First-principles data

[TASK] interstitial hydrogen near the Al2O3/Ge(001) heterointerface, 6.8 Å inside the Ge at interface 2, the lower (001) face against Al2O3, bonds to 2 Ge in the +1 charge state and to 1 Ge in the -1 charge state (remark: one site in one model; a metastable level in HSE06; not converged with the cell's size; the same calculation in HSE06 missed its lab check): Fermi energy relative to the Ge VBM at which charge states +1 and 0 are equally stable = 0.37 eV, Fermi energy relative to the Ge VBM at which charge states 0 and -1 are equally stable = 0.30 eV